DFT results

Q: What does DFT-PBEsol give for PtTe2 (P-3m1)?
A: The near-Fermi-level density of states (DOS, window half-width ≈ 0.4 eV) is 0.401 states/eV per atom.

Task: estimate the r2SCAN+D3(BJ) result for a neutral S vacancy (site 4 of 7) in W3VS7Se (Pm) (24-atom cell).
Answer: near-Fermi-level density of states (DOS, window half-width ≈ 0.4 eV) 0.339 states/eV per atom

Q: What does r2SCAN+D4 give for a neutral vacancy on the Ag sublattice (next to 8 Ag, 2 Al and 2 Cu) in AlCu5Ag6 (Amm2, No. 38) (36 atoms/cell)?
A: The near-Fermi-level density of states (DOS, window half-width ≈ 0.4 eV) is 0.299 states/eV per atom.

Q: What does DFT-PBEsol give for a Ga atom occupying a Cu lattice site in Cr2CuTe4 (I41/amd, No. 141) (1 in every 4 substituted)?
A: The near-Fermi-level density of states (DOS, window half-width ≈ 0.4 eV) is 0.295 states/eV per atom, the spin polarization near EF is 43.71 %, the net spin magnetic moment per cell is 22.44 μB and the highest spin moment of any atom is 2.943 μB.

Q: What does DFT-PBEsol give for a Cu atom occupying a Fe lattice site (next to 4 Fe and 8 Pt) in NiPt2CoFe6 (P4mm, No. 99) (doped with 8.33% copper)?
A: The near-Fermi-level density of states (DOS, window half-width ≈ 0.4 eV) is 0.895 states/eV per atom, the spin polarization near EF is -37.15 %, the net spin magnetic moment per cell is 35.7 μB and the highest spin moment of any atom is 3.155 μB.

Q: What does DFT-r2SCAN give for WCo2Pt (P4/mmm)?
A: The near-Fermi-level density of states (DOS, window half-width ≈ 0.4 eV) is 1.036 states/eV per atom.

Task: estimate the DFT-PBEsol result for Zn4Ir2Ru2Sc3Mg (Cm, No. 8).
Answer: near-Fermi-level density of states (DOS, window half-width ≈ 0.4 eV) 0.468 states/eV per atom and formation energy referenced to the Amm2 phases of Mg2RuIrZn2 and Sc2RuIrZn2 -26.92 meV atom⁻¹

Q: What does AM05 give for an I atom occupying a Se lattice site in Ti5Se4 (I4/m, No. 87) (1 in every 12 substituted)?
A: The near-Fermi-level density of states (DOS, window half-width ≈ 0.4 eV) is 0.763 states/eV per atom.

Q: What does DFT-r2SCAN give for a Cd atom occupying an Ag lattice site (next to 8 Ag and 4 Sn) in SnGa2In2Ag7 (Cmmm, No. 65) (1 in every 14 substituted)?
A: The near-Fermi-level density of states (DOS, window half-width ≈ 0.4 eV) is 0.297 states/eV per atom.

Q: What does DFT-r2SCAN give for Re substituting for Si in Pt2Si (I4/mmm) (1 in 8)?
A: The near-Fermi-level density of states (DOS, window half-width ≈ 0.4 eV) is 0.320 states/eV per atom, the spin polarization near EF is 10.62 %, the net spin magnetic moment per cell is 2.072 μB and the highest spin moment of any atom is 1.492 μB.

Task: estimate the DFT-r2SCAN result for La2MgSi2 (P4/mbm, No. 127).
Answer: near-Fermi-level density of states (DOS, window half-width ≈ 0.4 eV) 0.359 states/eV per atom

Q: What does DFT-r2SCAN give for a C atom occupying a B lattice site in Co3ZrB2 (P6/mmm, No. 191) (1 in every 12 substituted)?
A: The near-Fermi-level density of states (DOS, window half-width ≈ 0.4 eV) is 0.484 states/eV per atom.

Q: What does DFT-PBEsol give for a P atom occupying a Sb lattice site (6-fold site) in indium monoantimonide-IV (Cmcm, No. 63) (1 in every 12 substituted)?
A: The near-Fermi-level density of states (DOS, window half-width ≈ 0.4 eV) is 0.359 states/eV per atom.

Task: estimate the DFT-r2SCAN result for SnTi3 (Pmmn, No. 59).
Answer: near-Fermi-level density of states (DOS, window half-width ≈ 0.4 eV) 1.040 states/eV per atom

Task: estimate the HSE12s result for a neutral vacancy on the Zn sublattice (site 1 of 4) in Zn8LaCa3 (P3, No. 143) (36 atoms/cell).
Answer: near-Fermi-level density of states (DOS, window half-width ≈ 0.4 eV) 0.438 states/eV per atom

Q: What does DFT-HSE06 give for Ba2Mg6In (C2/m)?
A: The near-Fermi-level density of states (DOS, window half-width ≈ 0.4 eV) is 0.507 states/eV per atom.

Q: What does DFT-r2SCAN give for FeAg3F7 (Cm)?
A: The near-Fermi-level density of states (DOS, window half-width ≈ 0.4 eV) is 0.301 states/eV per atom, the spin polarization near EF is 63.92 % and the highest spin moment of any atom is 4.094 μB.

Task: estimate the SOGGA result for a neutral vacancy on the N sublattice (site 3 of 4) in Ti5HfN6 (P4/mmm, No. 123) (48 atoms/cell).
Answer: near-Fermi-level density of states (DOS, window half-width ≈ 0.4 eV) 0.426 states/eV per atom

Task: estimate the DFT-HSE06 result for nickel monoboride (NiB) (C2/c, No. 15).
Answer: near-Fermi-level density of states (DOS, window half-width ≈ 0.4 eV) 0.347 states/eV per atom

Task: estimate the HISS result for a neutral Rh-on-Hf antisite in Al3RhHf2 (R-3m, No. 166) (24 atoms/cell).
Answer: near-Fermi-level density of states (DOS, window half-width ≈ 0.4 eV) 0.443 states/eV per atom

Task: estimate the optPBE-vdW result for Co8RhTa3 (P2/m, No. 10).
Answer: near-Fermi-level density of states (DOS, window half-width ≈ 0.4 eV) 1.006 states/eV per atom

Task: estimate the DFT-HSE06 result for BaSrPd2Zn2 (P-3m1).
Answer: near-Fermi-level density of states (DOS, window half-width ≈ 0.4 eV) 0.340 states/eV per atom

Task: estimate the v2-sregTM result for an Ag atom occupying an Ir lattice site in IrLa2Ca2 (P2/m, No. 10) (1 in every 6 substituted).
Answer: near-Fermi-level density of states (DOS, window half-width ≈ 0.4 eV) 1.093 states/eV per atom

Task: estimate the r2SCAN-L result for a Pt atom occupying a Ta lattice site (13-fold site) in Ta2Se (P4/nmm, No. 129) (1 in every 16 substituted).
Answer: near-Fermi-level density of states (DOS, window half-width ≈ 0.4 eV) 0.498 states/eV per atom

Q: What does SCAN+rVV10 give for WSn3S5Se3 (Cm)?
A: The near-Fermi-level density of states (DOS, window half-width ≈ 0.4 eV) is 0.385 states/eV per atom.

Q: What does HSE12 give for a Co atom occupying a Cu lattice site in GaCuTa4 (I422, No. 97) (1 in every 4 substituted)?
A: The near-Fermi-level density of states (DOS, window half-width ≈ 0.4 eV) is 0.460 states/eV per atom.

Task: estimate the MS-B86bl result for SnAu8 (I4/mmm, No. 139).
Answer: near-Fermi-level density of states (DOS, window half-width ≈ 0.4 eV) 0.332 states/eV per atom

Q: What does r2SCAN+D3(BJ)-ATM+SOC give for rock-salt gallium monotelluride?
A: The near-Fermi-level density of states (DOS, window half-width ≈ 0.4 eV) is 0.375 states/eV per atom.

Q: What does SCAN give for Co2FeW (P4/mmm, No. 123)?
A: The near-Fermi-level density of states (DOS, window half-width ≈ 0.4 eV) is 0.713 states/eV per atom.

Q: What does DFT-r2SCAN give for a neutral N interstitial in ScCu4Al (F-43m) (24-atom cell)?
A: The near-Fermi-level density of states (DOS, window half-width ≈ 0.4 eV) is 0.296 states/eV per atom.

Task: estimate the HSE12 result for In10NiLa2 (I4/mmm, No. 139) (remark: doubtful).
Answer: near-Fermi-level density of states (DOS, window half-width ≈ 0.4 eV) 0.320 states/eV per atom

Task: estimate the DFT-r2SCAN result for a neutral vacancy on the Zr sublattice in Al5ZrSc2 (I4/mmm, No. 139) (32 atoms/cell).
Answer: near-Fermi-level density of states (DOS, window half-width ≈ 0.4 eV) 0.490 states/eV per atom